Computed values

| crystal | symmetry | theory | remark | formation energy referenced to the I-4m2 phases of CaPdRuGe2 and CaPdRuSi2 [meV atom⁻¹] |
|---|---|---|---|---|
| Ca2Pd2Ru2Si3Ge | C2 | AM05 | doubtful: it includes the strain energy of another functional's geometry | -1.135 |